| Formula | Space group | Case | Functional | Remark | ⁶⁹Ga isotropic hyperfine coupling [MHz] | Dipolar hyperfine coupling T(⁶⁹Ga) (A∥ = A_iso + 2T) [MHz] |
|---|---|---|---|---|---|---|
| wurtzite GaN | P63mc | K_Ga, charge -1, spin 1/2, about Cs symmetry, nucleus: Ga with 4 N at 1.94 to 1.98 Å, 4.95 Å from the atom with the most spin | DD-PBE0 on HSE06 geometries | the isotropic part lacks core polarization | -4.90 | 0.17 |